First-principles data

LDA gives wurtzite Al₀.₇₅Sc₀.₂₅N with Mg on 4.17% of the cation sites and O on 4.17% of the anion sites (0 GPa, Al₃₄Sc₁₂Mg₂N₄₆O₂ quasirandom supercell, single configuration) (remark: the same calculation in r2SCAN+rVV10 missed its lab check) a squared thickness-mode coupling factor k_t² of 21.5 %.
LDA gives scandium-doped wurtzite GaN (25% of cation sites) ((0001) growth plane, 0% biaxial strain, disorder represented by a single quasi-random Ga₃₆Sc₁₂N₄₈ supercell) (remark: not checked against measurements) a squared thickness-mode coupling factor k_t² of 7.6 %.
r²SCAN gives lanthanum-doped wurtzite Ga₀.₇₅Sc₀.₂₅N (12.5% of cation sites) (0 GPa, Ga₃₀Sc₁₂La₆N₄₈ quasirandom supercell, single configuration) (remark: not checked against measurements) a squared thickness-mode coupling factor k_t² of 9.5 %.
HSE gives wurtzite Al0.83Sc0.17N with In on 16.7% of the cation sites (stress-free, one quasi-random Al32Sc8In8N48 cell) (remark: the same calculation in r2SCAN+rVV10 missed its lab check) a squared thickness-mode coupling factor k_t² of 9.5 %.
r²SCAN+rVV10 predicts that wurtzite AlN with Sc on 50% of the cation sites, with the dopants filling adjacent basal planes in turn (stress-free, Al24Sc24N48 cell) (remark: this method missed its lab check) has a squared thickness-mode coupling factor k_t² of 11.4 %.
r²SCAN predicts that Mg-Ge co-doped wurtzite GaN with 25% Mg and 25% Ge on the cation sites (0 GPa, Ga₂₄Mg₁₂Ge₁₂N₄₈ quasirandom supercell, single configuration) (remark: not checked against measurements) has a squared thickness-mode coupling factor k_t² of 2.5 %.
LDA gives calcium-doped wurtzite ZnO (25% of cation sites) ((0001) growth plane, +1% biaxial strain, disorder represented by a single quasi-random Zn₃₆Ca₁₂O₄₈ supercell) (remark: not checked against measurements) a squared thickness-mode coupling factor k_t² of 22.2 %.
r²SCAN+rVV10 gives Zn-Ti co-doped wurtzite AlN with 16.7% Zn and 16.7% Ti on the cation sites ((0001) growth plane, +3% biaxial strain, disorder represented by a single quasi-random Al₃₂Zn₈Ti₈N₄₈ supercell) (remark: this method missed its lab check) a squared thickness-mode coupling factor k_t² of 20.7 %.
HSE gives wurtzite GaN with Mg on 8.33% of the cation sites and Ti on 8.33% of the cation sites (stress-free, one quasi-random Ga40Mg4Ti4N48 cell) (remark: not checked against measurements) a squared thickness-mode coupling factor k_t² of 2.4 %.
r²SCAN+rVV10 gives wurtzite GaN with Fe on 8.33% of the cation sites (stress-free, one quasi-random Ga44Fe4N48 cell) (remark: not checked against measurements) a squared thickness-mode coupling factor k_t² of 1.6 %.
HSE gives wurtzite ZnO with gallium substituted on 8.33% of cation sites and a compensating cation-vacancy concentration of 4.17% of cation sites (0 GPa, Zn₄₂Ga₄O₄₈ quasirandom supercell, single configuration) (remark: not checked against measurements) a squared thickness-mode coupling factor k_t² of 7.7 %.
GGA-PBEsol predicts that wurtzite Al0.75Sc0.25N with B on 8.33% of the cation sites ((0001) film at +3% biaxial strain, one quasi-random Al32Sc12B4N48 cell) (remark: the same calculation in r2SCAN+rVV10 missed its lab check) has a squared thickness-mode coupling factor k_t² of 36.4 %.